{"compound": "Zr6Cr3Ir2Au", "space_group": "Cmmm, #65", "method": "r2SCAN+rVV10", "net magnetic moment μ [μ_B/atom]": 0.3}